Simulation summary

When a C_B center in BaIr2BP [No. 107] (site fraction 1/5) is calculated with r²SCAN+SOC, the electronic DOS in a window of about ±0.4 eV centered on the Fermi energy is 0.250 states/eV per atom.